DFT results

Formula & Case & Method & Shortest Hf–O bond length [Å] & Maximum Hf–O bond length [Å] & Hf-H bond distance [Å] & Hf(surface)-C(adsorbate) bond distance [Å] \\
\hline
hydroxylated monoclinic HfO2(-111) surface (2.3 terminal OH/nm², 2.3 bridging OH/nm²) & surface Hf atom (bonded to 6 O and H, and to C of the adsorbate; 1.6 Å below the adsorbate-free surface's top heavy atom) beside intact adsorbed HfCp2Me2, coverage 0.76 × 10¹⁴ cm⁻² & r2SCAN+rVV10 & 2.03 & 2.22 & 2.35 & 2.78 \\